GGA-PBEsol run on ordered In₀.₇₅Al₀.₂₅P₀.₅As₀.₅(0 1 0) surface (Cm, no. 8), 8.3 Å thin film finished: electron affinity = 4.03 eV